Calculated properties

We ran RPBE//rev-vdW-DF2 on the reaction TiCpCl3(g) + 5 Al(C2H5)3(g) → Al3Ti(s) + AlCp(g) + AlCl3(g) + 15 C2H4(g) + 15/2 H2(g) (remark: this method missed its lab check, putting depositions too far uphill) and found that its electronic reaction energy ΔE$_r$ is 12.26 eV, its reaction free energy at 200 °C with each gas at 1 bar is -1.20 eV, its reaction free energy at 300 °C with each gas at 1 bar is -3.55 eV and its reaction free energy at 400 °C with each gas at 1 bar is -5.88 eV. When the reaction Ir(EtCp)(chd)* → Ir(EtCp)* + chd* on Ir(100) (chd: 1,3-cyclohexadiene) is calculated with harmonic transition-state theory on r2SCAN+rVV10//rev-vdW-DF2 (remark: the same calculation in rev-vdW-DF2 missed its lab check on barriers; an adsorbed state has a lower form, perhaps behind a barrier; a much lower path may exist; DFT didn't follow the whole path), the 200 °C forward rate constant, log10(k/s⁻¹) is -14.5, the 300 °C forward rate constant, log10(k/s⁻¹) is -9.8 and the 400 °C forward rate constant, log10(k/s⁻¹) is -6.5. When the band of the symmetric Mo-F stretch of F bonded to Mo (one mode per cell) at the reacting site after the step MoF6 → MoF5* + F* on bare monoclinic HfO$_2$ (-111) slab (1.3 nm² cell) is calculated with rev-vdW-DF2 (remark: such values missed their lab check in r2SCAN+rVV10; other bonds also changed, which the equation doesn't show; the product may have lower forms), the harmonic vibrational frequency is 677 cm^-1. We ran ωB97M-V/SMD//B3LYP-D4 on the second transition state in the aqueous cleavage of the Si-Si bond of Si(OH)-Si at a corner of a ten-atom cage cut from silicon and capped with H, as on a (111) face (a cluster model of silicon) by OH⁻ with N(CH3)4⁺ (3 further explicit waters, etchant at 1 mol/L, its parts already together, direct path with no adduct; at this point: H transfer) and found that its IAO charge on the central Si atom is 1.13 e and its IAO charge q(Si) of the leaving atom is -0.09 e.